Computed values

[Stillinger-Weber (force field)] ordered Cd0.5Hg0.5S in #115, lattice parameters set to CdHgSe2 values: K0 = 46 GPa
[PET-OMat-S (machine-learned potential)] Ni3Pt2Mn in #123: K0 = 185 GPa
[PBEsol] ordered In0.5Al0.5N in #156: K0 = 162 GPa
[PBEsol] altaite (PbTe): K0 = 45 GPa; vs measured: bulk modulus 39.8 GPa